[HSE06 hybrid DFT] wurtzite AlN in P6_3mc, pair made of an Al-site vacancy and a N-site vacancy, charge +1, spin 1/2, about C1 symmetry, nucleus: Al with 4 N at 1.86 to 1.89 Å, 1.86 Å from the atom with the most spin (remark: the isotropic part lacks core polarization): smallest-magnitude principal component of A(²⁷Al) = -26.2 MHz, aluminum-27 A-tensor principal value ranked second by magnitude = -30.2 MHz, aluminum-27 A-tensor principal value with the largest magnitude = -30.8 MHz
[HSE06 hybrid DFT] sapphire (Al2O3), Si on the Al site, charge 0, spin 1/2, about C3 symmetry, nucleus: Al with 6 O at 1.84 to 1.98 Å, 3.37 Å from the atom with the most spin, mean of 3 alike (remark: this charge is never the stable one; the isotropic part lacks core polarization): smallest-magnitude principal component of A(²⁷Al) = 12.8 MHz, aluminum-27 A-tensor principal value ranked second by magnitude = 13.0 MHz, aluminum-27 A-tensor principal value with the largest magnitude = 15.7 MHz